{"compound": "NbN", "space_group": "No. 225", "system": "uniaxial strain ε_zz, z ⊥ (110), ε_xx = ε_yy = ε_xy = 0", "method": "r2SCAN", "remark": "in r2SCAN the structure is unstable, or nearly so, even before it's strained", "longitudinal modulus (at small strain) [GPa]": 481}
{"compound": "AlN in the layered hexagonal phase constrained to stay flat, with P replacing 8.33% of the anions", "system": "supercell of Al₄₈P₄N₄₄, σ_ij = 0 for all components", "method": "LDA", "remark": "not checked against measurements", "lattice constant a [Å]": 3.322, "lattice constant c [Å]": 4.304}
{"compound": "NH₂-, OH- and NH-terminated amorphous Si₂N₂O (1.7, 3.4 and 3.4 per nm², respectively)", "system": "C atom (bonded to 3 H and O; one of 4 alike) of intact adsorbed Hf(OMe)4, θ = 0.85 nm⁻²", "method": "r2SCAN ΔSCF on r2SCAN+rVV10 geometries", "remark": "its lab check passed, but had no case like this; one small patch, and a learned potential made the glass; the surface is metastable, as it has a lower form", "core-level C 1s binding energy (from the vacuum level of the adsorbate-free surface, calibrated to one measured line) [eV]": 291.20}
{"compound": "InGaZnO₄", "space_group": "No. 10", "system": "nearest-neighbor W_In–Li_Zn pair, Ga and Zn ordered in rows, charge +1, spin 1/2, on the In site with 6 O at a mean 2.19 Å, about C1 symmetry, nucleus: O with 1 W at 2.04 Å, 1 Zn at 2.05 Å and 2 In at 2.19 to 2.24 Å, 2.04 Å from the atom with the most spin", "method": "r2SCAN on HSE06 geometries", "remark": "sensitive to the k-mesh", "quadrupole coupling eQVzz/h of ¹⁷O [MHz]": -1.00, "net spin on the atom (in its Voronoi cell) [electrons]": 0.043}
{"compound": "reaction HI* → H* + I* on Mo(110) precovered with 1.1 PhMe per nm²", "system": "1.75 nm² of surface per periodic cell", "method": "harmonic transition-state theory on optB88-vdW//rev-vdW-DF2", "remark": "the same calculation in rev-vdW-DF2 missed its lab check on clean surfaces' barriers; any barrier to entering the layer is left out", "log10 of the reaction probability per collision from the gas (300 °C, if the layer doesn't block it)": 0.0}
{"compound": "thermal ALD of Co on Co(0001) from Co(iPr-amd)2, then HCHO", "system": "doses: 10 Pa for 2 s then 100 Pa for 10 s, with 5 s purges, iPr-amd: N,N'-diisopropylacetamidinate", "method": "a mean-field microkinetic model on RPBE//rev-vdW-DF2 (worse than guessing on published processes)", "remark": "this model missed its lab check; the precursor already loosens a ligand as it lands; the model has no sink for the precursor's carbon, so any that stays limits growth; the precursor may be bound too weakly, as this method favours another spin; saturation is unsure, as dense layers rebuild the surface; no growth of Co; that may be false, as this functional puts deposition too far uphill", "net Co growth per cycle (100 °C) [atoms/nm²]": 0.00, "net Co growth per cycle (200 °C) [atoms/nm²]": 0.00, "net Co growth per cycle (300 °C) [atoms/nm²]": 0.00, "net Co growth per cycle (400 °C) [atoms/nm²]": 0.00}
{"compound": "o-HfO₂", "space_group": "No. 29", "system": "nearest-neighbor Sc_Hf–Al_Hf pair, charge -1, spin 1/2, about C1 symmetry, nucleus: O with 1 Sc at 2.04 Å and 2 Hf at 2.09 to 2.15 Å, 2.81 Å from the atom with the most spin", "method": "DD-PBE0 on HSE06 geometries", "remark": "this charge is never the stable one; the electron may be partly the host's own", "isotropic ¹⁷O hyperfine coupling a [MHz]": -7.33, "axial ¹⁷O hyperfine coupling b (A∥ = a + 2b) [MHz]": -6.19, "quadrupole coupling eQVzz/h of ¹⁷O [MHz]": 1.55, "net spin on the atom (in its Voronoi cell) [electrons]": 0.035}
{"compound": "the reaction C6H6* → cyclo[CCHCHCHCHCH]* + H* on Ru/Si-terminated CsCl-type RuSi(110) precovered with 14.4 Si per nm²", "system": "0.97 nm² cell", "method": "optB88-vdW//rev-vdW-DF2", "remark": "the same calculation in rev-vdW-DF2 missed its lab check on clean surfaces' barriers; the surface itself rearranges", "reverse activation barrier from the separately adsorbed products [eV]": 1.55}
{"compound": "ordered Hf₀.₅Zr₀.₅O₂", "space_group": "No. 7", "system": "nearest-neighbor W_Hf–Mg_Hf pair, polar orthorhombic phase, Hf and Zr in alternate (001) planes, charge -2, spin 1, about C1 symmetry, nucleus: O with 1 W at 2.09 Å, 2 Zr at 2.16 to 2.25 Å and 1 Hf at 2.24 Å, 2.09 Å from the atom with the most spin", "method": "HSE06", "isotropic ¹⁷O hyperfine coupling a [MHz]": 1.42, "axial ¹⁷O hyperfine coupling b (A∥ = a + 2b) [MHz]": 1.94, "net spin on the atom (in its Voronoi cell) [electrons]": 0.061, "net p spin on the atom (in its PAW sphere) [electrons]": 0.013}
{"compound": "theta-Al₂O₃", "system": "nearest-neighbor V_Al–Ga_Al pair, charge -2, spin 1/2, on the Al site with 4 O at a mean 1.77 Å and the Al site with 4 O at a mean 1.77 Å, about C1 symmetry, nucleus: Al with 6 O at 1.85 to 2.02 Å, 1.9 Å from the atom with the most spin", "method": "PBEsol on HSE06 geometries", "quadrupole coupling eQVzz/h of ²⁷Al [MHz]": 3.20, "net spin on the atom (in its Voronoi cell) [electrons]": -0.004}
{"compound": "amorphous 2:1:3 indium-gallium-zinc oxide", "system": "Zn atom (with a share of the trapped electrons; neighbours O at 1.92, 2.02 and 2.05 Å; nearest metal In at 2.55 Å; 6.4 Å from the defect) at an O vacancy holding one H (charge -1; as H on metal; the missing O was bonded to 3 In and 1 Zn; nearest metals In at 2.0 Å, Zn at 2.4 Å, In at 2.4 Å, In at 2.5 Å and Zn at 2.9 Å)", "method": "r2SCAN ΔSCF", "remark": "not checked against measurements; a learned potential made the glass; metals trap two of the electrons, and in HSE06 such forms are almost never as stable as charge +1; includes a lasting rearrangement of the glass; without the cell's charged background, about 0.2 eV higher per unit of positive charge", "core-level Zn 2p binding-energy shift (relative to its element's mean in the defect-free film) [eV]": 0.31}
{"compound": "added carbon atom in amorphous TaC", "system": "in one cell, at the highest saddle of the easiest endless path, with nearby atoms Ta 2.03, Ta 2.04, Ta 2.05, C 2.06, Ta 2.15 Å away", "method": "r2SCAN", "remark": "a learned potential made the glass", "imaginary vibrational frequency of C in the fixed host (lowest of three modes) [cm⁻¹]": 144, "vibrational frequency of C in the fixed host (middle of three modes) [cm⁻¹]": 668, "vibrational frequency of C in the fixed host (highest of three modes) [cm⁻¹]": 786}
{"compound": "bilayer of GaSe-type GaInSe2 (Se-In-Ga-Se from the bottom) on GaSe-type GaInSe2 (Se-Ga-In-Se from the bottom) in AbbA AccA stacking", "system": "sites labeled bottom to top, uppercase for anions and lowercase for cations", "method": "rev-vdW-DF2", "remark": "not checked against measurements; sensitive to the choice of valence shells", "energy relative to AbbA BaaB stacking [meV per unit cell]": 72.38, "interlayer spacing between the facing atomic planes [Å]": 3.744}
{"compound": "the reaction Ru(dmpd)2* → Ru(dmpd)* + dmpd* on Ru(10-15) precovered with 1.2 dmpd per nm²", "system": "1.69 nm² cell, dmpd: 2,4-dimethylpentadienyl", "method": "harmonic transition-state theory on r2SCAN+rVV10//rev-vdW-DF2", "remark": "the same calculation in rev-vdW-DF2 missed its lab check on clean surfaces' barriers; an adsorbed state may be short-lived; a lower path may have been missed; the saddle is mainly another motion than the bond's breaking; may be too fast, as any rise to the separated fragments isn't counted; DFT didn't follow the whole path", "log10 of the forward rate constant in s⁻¹ (200 °C)": 9.1, "log10 of the forward rate constant in s⁻¹ (300 °C)": 9.9, "log10 of the forward rate constant in s⁻¹ (400 °C)": 10.5}
{"compound": "amorphous 2:3:1 indium-gallium-zinc oxide", "system": "O atom (bonded to 3 In and 1 Ga; 2.71 Å from the defect) at interstitial H (charge -1; as H on metal; nearest metals Ga at 1.6 Å, In at 2.0 Å, Zn at 3.0 Å, Ga at 3.1 Å and In at 3.5 Å)", "method": "r2SCAN", "remark": "such values missed their lab check; a learned potential made the glass; usually not the lowest form at this charge; includes a lasting rearrangement of the glass", "quadrupole coupling C_Q of ¹⁷O [MHz]": -2.63, "field-gradient asymmetry η": 0.81}
{"compound": "orthorhombic Sb₂S₃", "system": "P_Sb defect, substitutional on Wyckoff letter c (multiplicity 4), sulfur coordination number 6, mean neighbour distance 2.84 Å", "method": "r2SCAN+rVV10 with HSE06 band edges", "remark": "a lower state may be missing", "highest stable charge [e]": 2, "lowest stable charge [e]": -2}